First-principles data

Compound & Space group & System & Method & Result \\
\hline
triclinic Cu₂In₂STe₂Se & P1 & - & PET-MAD-S 1.6 (machine-learned potential) & formation energy from the elements -0.47 eV atom⁻¹ \\
r-BN & R3m & sheet, 2 layers & r2SCAN+rVV10 & electron band mass 0.48 m_e \\